tetragonal VNiPt6 [#123] by DFT (r2SCAN) => Fermi-level density of states g(EF) in the presence of SOC 1.04 per eV per atom, atomisation energy per atom including spin-orbit effects 5.33 eV per atom
Bi3ScTi3O12 [Pc] by r²SCAN shifted to the HSE06 gap+SOC => refractive index at 589 nm at 34° to the c axis 2.41, index of refraction at 26° to the a-axis for a wavelength of 589 nm 2.44, nb(589 nm) 2.47